DFT results

crystal	space group	system	measured	method	remark	result
B2 MnPd	Pm3̄m	under biaxial strain of +1.2% in the (001) plane	unstrained MnPd (P4/mmm): ordered moment 4.4 μB (for Mn, neutron diffraction)	DFT-HSE06	not the ground state	DOS within ~0.2 eV of EF 0.311 states/eV per atom; spin polarisation in the vicinity of the Fermi level -16.93 %; max. atomic spin moment ms 4.468 μB; average in-plane stress (tensile positive) -1.388 GPa
K₆OZn₃	C2/m	-	-	rev-vdW-DF2	-	DOS within ~0.2 eV of EF 0.439 states/eV per atom
Mg2LiNi	P4/mmm	-	-	DFT-HSE06	-	DOS within ~0.2 eV of EF 0.447 states/eV per atom
CoFe₅	Cmmm	at the lattice parameters of Fe₅Ir	-	DFT-PBEsol	-	DOS within ~0.2 eV of EF 0.644 states/eV per atom; spin polarisation in the vicinity of the Fermi level 20.40 %; max. atomic spin moment ms 2.592 μB